Calculated properties

| compound | symmetry | method | optical absorption per unit volume of a small spherical particle in water between 400 and 700 nm [μm²/μm³] | optical absorption per unit volume of a small spherical particle in water between 700 and 1350 nm [μm²/μm³] |
|---|---|---|---|---|
| La3SeS2 | P-3m1, No. 164 | r2SCAN+rVV10 | 43 | 12 |
| ZnNiLa2 | P21/m, No. 11 | r²SCAN | 20 | 5.1 |
| AlAuY2 | P4/mmm, No. 123 | r²SCAN | 18 | 6.8 |
| MoFeRuZn | F-43m | r²SCAN | 8.8 | 3.7 |
| CuLaGe3 | Cmmm, No. 65 | r²SCAN | 16 | 4.4 |
| HfMg | P-3m1, No. 164 | r²SCAN | 14 | 4.4 |
| CuNb5 | P4/mmm, No. 123 | r²SCAN | 13 | 3.4 |
| V8Cr2Ir | C2/m | r²SCAN | 9.3 | 3.6 |
| CoMg2La6N | I4/m, No. 87 | r²SCAN | 23 | 6.6 |
| CaRh4Zn8 | I4/mmm | r²SCAN | 23 | 5.7 |
| Sn2PdRhSr | P4/nmm, No. 129 | r²SCAN | 33 | 5.2 |
| Ni2Fe5 | I4/mmm, No. 139 | r²SCAN | 15 | 5.3 |
| AlCuSc | P-62m, No. 189 | r²SCAN | 18 | 4.8 |
| RhSn2 | I4/mcm | r²SCAN | 14 | 5.1 |
| Al3Au4Ca | P4/mmm, No. 123 | r²SCAN | 17 | 2.6 |
| InPtCa | P-62m, No. 189 | r²SCAN | 24 | 5.8 |
| AlIr5Zr2B2 | P4/mbm, No. 127 | r²SCAN | 11 | 3.8 |
| PdCeP | P63/mmc, No. 194 | r²SCAN | 13 | 1.8 |
| ZnAuPdNb | P4mm, No. 99 | r²SCAN | 18 | 4.2 |
| NbNi3Al2 | P4/mmm | r²SCAN | 17 | 6.9 |
| GaCuLa2 | P4/mmm, No. 123 | r²SCAN | 18 | 4.5 |
| Zn2AuAg4 | Pbam, No. 55 | r²SCAN | 19 | 2.9 |
| Cu2Pd2Sc | C2/m, No. 12 | r²SCAN | 16 | 7.0 |
| Ni4LaP3 | P4/mmm, No. 123 | r²SCAN | 26 | 6.0 |